{"compound": "monoclinic ZrO₂", "system": "complex of a substitutional Ca impurity at the Zr site and a substitutional Cl impurity at the O site, charge 0, spin 1/2, on the O site with 3 Zr at a mean 2.09 Å, about C1 symmetry, nucleus: Zr with 6 O at 2.06 to 2.19 Å and 1 Cl at 2.48 Å, 4.42 Å from the atom with the most spin", "method": "HSE06 hybrid DFT", "remark": "this charge is never the stable one; the isotropic part is numerically unsure by about 3 MHz; the isotropic part lacks core polarization", "A(⁹¹Zr) principal value (smallest in magnitude) [MHz]": -1.18, "zirconium-91 principal hyperfine coupling (intermediate in magnitude) [MHz]": -1.24, "⁹¹Zr principal hyperfine coupling constant of largest magnitude [MHz]": -3.21}
{"compound": "HfZrO4", "space_group": "Pc", "system": "Sr on Hf's site next to Ta on Hf's site, polar orthorhombic phase, Hf and Zr in alternate (001) planes, charge -2, spin 1/2, about C1 symmetry, nucleus: Zr with 7 O at 2.07 to 2.23 Å, 3.44 Å from the atom with the most spin", "method": "HSE06 hybrid DFT", "remark": "hardly checked against measurements for such a metal; the isotropic part is numerically unsure by about 3 MHz; the isotropic part lacks core polarization", "A(⁹¹Zr) principal value (smallest in magnitude) [MHz]": -9.63, "zirconium-91 principal hyperfine coupling (intermediate in magnitude) [MHz]": -10.7, "⁹¹Zr principal hyperfine coupling constant of largest magnitude [MHz]": -11.9}